Calculated properties

We ran r²SCAN on Au4Ca2Ba (#71) and found that its barium 5d density of states at the Fermi energy per eV per barium atom is 0.54, its calcium 3d density of states at the Fermi energy per eV per calcium atom is 0.30 and its gold 5d density of states at the Fermi energy per eV per gold atom is 0.033.
When Au3AgBa4 (#25) is calculated with r²SCAN, the barium 5d density of states at the Fermi energy per eV per barium atom is 0.96, the silver 4d density of states at the Fermi energy per eV per silver atom is 0.026 and the gold 5d density of states at the Fermi energy per eV per gold atom is 0.039.